{"formula": "NbNO", "sg": "C2/m", "xc": "GGA-PBEsol", "formation energy [eV/atom]": -1.84}
{"formula": "ordered Ba₀.₅Sr₀.₅HfO₃", "sg": "P4/mmm", "xc": "GGA-PBEsol", "formation energy [eV/atom]": -3.48}
{"formula": "Fe₆AgNi", "sg": "P6̄m2", "xc": "GGA-PBEsol", "formation energy [eV/atom]": 0.28}
{"formula": "SnGeSSe3", "sg": "P3m1", "xc": "PBE+D3(BJ)", "formation energy [eV/atom]": -0.28}